Ag3TiF8 in C222 by r2SCAN meta-GGA (remark: has imaginary modes) → minimum phonon frequency (negative if imaginary) -17 1/cm
pyrochlore V2Y2O7 by r²SCAN+U (remark: has imaginary modes; without LO-TO splitting) → highest-frequency Γ mode without LO–TO splitting 745 1/cm
Tl6TeO6 in R-3, at 300 K by r2SCAN meta-GGA → frequency at 50% cumulative lattice thermal conductivity 25 1/cm, frequency at 90% cumulative lattice thermal conductivity 370 1/cm
InPd3 in Pm-3m, no. 221 by r2SCAN meta-GGA → Pd root mean square displacement (1D RMSD) at 298 K 0.085 angstrom, In root mean square displacement (1D RMSD) at 298 K 0.081 angstrom